Calculated properties

- non-crystalline In–Ga–Zn oxide with [In]:[Ga]:[Zn] = 3:1:1, In atom (bonded to 6 O; to 5 O without the defect; 3.85 Å from the defect) at an O vacancy (charge 0; the missing O was bonded to 2 In and 2 Zn; nearest metals In at 1.6 Å, In at 1.8 Å, Zn at 2.3 Å, Zn at 2.5 Å and Zn at 3.2 Å): LAK on r2SCAN geometries (remark: such values missed their lab check, which had only other elements; a learned potential made the glass; includes a lasting rearrangement of the glass) QCC C_Q for In-115 285 MHz